DFT results

r2SCAN+rVV10//rev-vdW-DF2 run on Mo5Si3 (I4/mcm), (100) surface, outer planes as cut: Mo2/Mo2Si2/Mo2/Si2 at depths of 0.0/0.7/1.5/2.4 Å, axes: 9.7 × 9.7 × 4.9 Å (remark: not checked against measurements) finished: work function φ = 4.30 eV
GGA-PBEsol run on Cu (Fm-3m), (335) surface, unreconstructed, vicinal to (111) (remark: not checked against measurements) finished: work function φ = 4.69 eV; vs measured: Cu (Fm-3m): work function 4.65 eV (clean metal electrode)
GGA-PBEsol run on Pb (metallic lead) (Fm-3m, no. 225), (111) slab, non-reconstructed (remark: not checked against measurements) finished: work function φ = 3.82 eV; vs measured: work function 4.05 eV (single crystal, (111) face, angle-resolved photoemission)
r2SCAN+rVV10//rev-vdW-DF2 run on Cu-Al compound CuAl (C2/m, no. 12), (100) slab, outer planes as cut: Al/Al/Cu/AlCu at depths of 0.0/0.3/0.5/1.5 Å, axes: 12.1 × 4.1 × 6.9 Å (remark: not checked against measurements) finished: work function φ = 4.36 eV
rev-vdW-DF2 run on NbAl₃ (niobium trialuminide) (I4/mmm, no. 139), (103) slab, outer planes as cut: Nb/Al/Al/Al at depths of 0.0/0.6/1.2/1.7 Å, axes: 3.8 × 3.8 × 8.6 Å (remark: not checked against measurements) finished: work function φ = 3.77 eV
optB88-vdW//rev-vdW-DF2 run on Rh2Si (Pnma), (111) surface, outer planes as cut: Rh/Rh/Rh/Rh at depths of 0.0/0.1/0.3/0.5 Å, axes: 5.5 × 3.9 × 7.4 Å (remark: not checked against measurements) finished: work function φ = 4.63 eV
r²SCAN run on ZrC (zirconium monocarbide) (Fm-3m, no. 225), (111) slab, 16.3 Å thick slab with Zr- and C-terminated faces, cleaved between planes 1.36 Å apart, relaxed in a (1×1) surface cell (remark: may depend on the slab's thickness; r2SCAN probably overstates the clean faces' magnetism) finished: work function φ (on the side cut with Zr outermost) = 3.67 eV, work function φ (on the side cut with C outermost) = 3.78 eV
PBEsol on r2SCAN+rVV10 geometries run on O-precovered Ru(0001) (0.25 ML, hcp sites, 2×2) finished: work function φ = 5.30 eV
GGA-PBEsol run on Ti (P63/mmc), (11-24) surface, unreconstructed, vicinal to (0001) (remark: not checked against measurements) finished: work function φ = 3.33 eV; vs measured: Ti (hcp, P63/mmc): work function 4.33 eV
optB88-vdW//rev-vdW-DF2 run on PtSi (Pnma), (111) surface, outer planes as cut: Si/Pt/Pt/Si at depths of 0.0/0.8/1.1/1.9 Å, axes: 5.7 × 3.6 × 6.0 Å (remark: not checked against measurements; the surface reconstructs far from this termination) finished: work function φ = 5.05 eV; vs measured: PtSi (Pnma): work function 5.4 eV (approximate mid-value of reported values)
GGA-PBEsol run on Co (P63/mmc), (01-14) surface, unreconstructed, vicinal to (0001) (remark: not checked against measurements) finished: work function φ = 4.58 eV; vs measured: Co (phase not stated): work function 5 eV (typical literature value)
r2SCAN+rVV10//rev-vdW-DF2 run on MoSi₂ (molybdenum disilicide) (I4/mmm, no. 139), (001) slab, outer planes as cut: Si/Mo/Si/Si at depths of 0.0/1.3/2.6/3.9 Å, axes: 3.2 × 3.2 × 7.9 Å (remark: not checked against measurements) finished: work function φ = 4.65 eV; vs measured: MoSi2 (I4/mmm): work function 4.73 eV